compound	theory	remark	result
gas-phase reaction IrI2 → IrI + I	CCSD(T)//PBE0-D3(BJ)	not checked against measurements; spin-orbit coupling is treated only roughly	DH_298 (bond dissociation enthalpy) 277.1 kJ/mol
the gas-phase reaction Sc(SiMe3)Cl2 → ScCl2 + SiMe3	PBE0-D3(BJ)	not checked against measurements	DH_298 (bond dissociation enthalpy) 208.2 kJ/mol; entropy of reaction at 298 K and 1 bar 152 J/(mol K)
gas-phase reaction MoO2(OH)2 → MoO2(OH) + OH	ωB97M(2)//PBE0-D3(BJ)	not checked against measurements	DH_298 (bond dissociation enthalpy) 451.9 kJ/mol
gas-phase reaction GaCl2Br → GaClBr + Cl	PBE0-D3(BJ)	not checked against measurements	DH_298 (bond dissociation enthalpy) 391.0 kJ/mol; entropy of reaction at 298 K and 1 bar 140 J/(mol K)